crystal	case	method	remark	activation energy for diffusion Q_d [eV]
additional F atom in a-Ru70Ta30	in one cell, at the highest saddle of the easiest endless path, with nearby atoms Ru 2.10, Ru 2.19, Ru 2.40, Ta 2.45, Ta 2.46, Ru 2.54 Å away, without zero-point energy	r2SCAN meta-GGA	not checked against measurements; a most stable site has a host atom moved to another place, and a lower one may have been missed; for H in metallic glasses such barriers are mostly above the measured ones; a learned potential made the glass	2.16
additional F atom in a-Ru72B28	averaged over structural models, ZPE neglected	r2SCAN meta-GGA	not checked against measurements; a most stable site has a host atom moved to another place, and a lower one may have been missed; a site's energy may be too low, if the glass itself settled; for H in metallic glasses such barriers are mostly above the measured ones; a learned potential made the glass	2.27
an extra S atom in amorphous TiSi	mean over cells, without zero-point energy	RPBE on rescaled r2SCAN geometries	not checked against measurements; a site's energy may be too low, if the glass itself settled; a most stable site has a host atom moved to another place, and a lower one may have been missed; one hop may have a higher saddle; an unconverged hop may be higher; for H in metallic glasses such barriers are mostly above the measured ones; a learned potential made the glass	2.52
additional C atom in a-Ta36Si14N50	one amorphous cell, bottleneck saddle of the minimum-barrier percolation path, Si 1.84 Å, Ta 2.03 Å, Ta 2.11 Å, Ta 2.37 Å nearby, zero-point energy excluded	RPBE on rescaled r2SCAN geometries	not checked against measurements; a most stable site has a host atom moved to another place, and a lower one may have been missed; for H in metallic glasses such barriers are mostly above the measured ones; a learned potential made the glass	2.95
additional Br atom in a-Ti37Al27C36	in one cell, at the highest saddle of the easiest endless path, with nearby atoms Al 2.44, Al 2.53, Ti 2.55, Ti 2.56, Ti 2.86, Ti 3.25 Å away, without zero-point energy	PBEsol on rescaled r2SCAN geometries	not checked against measurements; a site's energy may be too low, if the glass itself settled; a most stable site has a host atom moved to another place, and a lower one may have been missed; the chain of hops may not join up in DFT; for H in metallic glasses such barriers are mostly above the measured ones; a learned potential made the glass	2.31
additional F atom in a-TiN	averaged over structural models, ZPE neglected	RPBE on rescaled r2SCAN geometries	not checked against measurements; the glass itself settled at a site, which makes this unsure; a most stable site has a host atom moved to another place, and a lower one may have been missed; a cell of the glass isn't fully settled; the settled glass's own saddles weren't calculated, which makes the barrier unsure; for H in metallic glasses such barriers are mostly above the measured ones; a learned potential made the glass	3.29
additional N atom in a-W2C	in one cell, at the highest saddle of the easiest endless path, with nearby atoms W 2.04, W 2.05, W 2.07, W 2.32, W 2.37, W 2.56 Å away, without zero-point energy	PBEsol on rescaled r2SCAN geometries	not checked against measurements; a most stable site has a host atom moved to another place, and a lower one may have been missed; for H in metallic glasses such barriers are mostly above the measured ones; a learned potential made the glass	2.93
additional F atom in a-W4N	averaged over structural models, ZPE neglected	r2SCAN meta-GGA	not checked against measurements; a most stable site has a host atom moved to another place, and a lower one may have been missed; an unconverged hop may be higher; the glass itself settled at a site, which makes this unsure; a cell of the glass isn't fully settled; the settled glass's own saddles weren't calculated, which makes the barrier unsure; for H in metallic glasses such barriers are mostly above the measured ones; a learned potential made the glass	2.49